Computed values

## ordered Si₀.₅Sn₀.₅ (space group Fm-3m, no. 225), +1.5% biaxial strain in the (001) plane
MACE-MPA-0 (machine-learned potential) results
volume: 22.7 Å³ per atom

## Al₂O₆PbZr (space group R32, no. 155)
r²SCAN results
volume: 10.5 Å³ per atom